Simulation summary

Compound & Space group & Theory & Result \\
\hline
LiCaAs & P63/mmc & at 0 K, the Pockels tensor & max. clamped EO coefficient rij 0.00 pm/V; max. n³r^S/ε (ε parallel to the field) 0.00 pm/V; maximum clamped electro-optic figure of merit n³r 0.0 pm/V \\
KLaNb4O12 & Amm2, no. 38 & at 0 K, r²SCAN & max. clamped EO coefficient rij 77.56 pm/V; maximum clamped electro-optic figure of merit n³r 924.7 pm/V; max. n³r^S/ε (ε parallel to the field) 11.43 pm/V \\
Si2TeS3 & C2, no. 5 & at 0 K, r²SCAN & max. clamped EO coefficient rij 4.64 pm/V; maximum clamped electro-optic figure of merit n³r 62.4 pm/V; max. n³r^S/ε (ε parallel to the field) 7.57 pm/V \\
Si2TeSe3 & C2, no. 5 & at 0 K, r²SCAN & max. clamped EO coefficient rij 5.41 pm/V; maximum clamped electro-optic figure of merit n³r 86.1 pm/V; max. n³r^S/ε (ε parallel to the field) 10.05 pm/V \\
HgIF & R3m, no. 160 & at 0 K, r²SCAN+rVV10 & max. clamped EO coefficient rij 33.95 pm/V; maximum n³r (clamped) 307.9 pm/V; best-direction ratio of clamped n³r to the dielectric constant along the field 20.11 pm/V \\
KLaHf2O6 & Cm, no. 8 & at 0 K, r²SCAN & max. clamped EO coefficient rij 8.67 pm/V; maximum clamped electro-optic figure of merit n³r 78.0 pm/V; max. n³r^S/ε (ε parallel to the field) 3.18 pm/V \\
LiAuAs2I8 & C2 & at 0 K, r²SCAN & max. clamped EO coefficient rij 42.55 pm/V; maximum n³r (clamped) 570.3 pm/V; best-direction ratio of clamped n³r to the dielectric constant along the field 43.86 pm/V \\
Tl3VO4 & P63 & at 0 K, r²SCAN & max. clamped EO coefficient rij 15.91 pm/V; maximum clamped electro-optic figure of merit n³r 163.8 pm/V; max. n³r^S/ε (ε parallel to the field) 8.58 pm/V \\
RbBaIrH6 & F-43m, no. 216 & at 0 K, r²SCAN & max. clamped EO coefficient rij 7.22 pm/V; maximum n³r (clamped) 43.5 pm/V; best-direction ratio of clamped n³r to the dielectric constant along the field 5.61 pm/V \\
LaMoN3 & R3c, no. 161 & at 0 K, r²SCAN & max. clamped EO coefficient rij 17.88 pm/V; maximum n³r (clamped) 663.1 pm/V; best-direction ratio of clamped n³r to the dielectric constant along the field 15.77 pm/V \\
BaI4 & P-1 & at 0 K, the Pockels tensor & max. clamped EO coefficient rij 0.00 pm/V; best-direction ratio of clamped n³r to the dielectric constant along the field 0.00 pm/V; maximum n³r (clamped) 0.00 pm/V \\
RbSeO2F & Cm, no. 8 & at 0 K, r²SCAN & max. clamped EO coefficient rij 17.99 pm/V; maximum clamped electro-optic figure of merit n³r 83.9 pm/V; max. n³r^S/ε (ε parallel to the field) 8.44 pm/V \\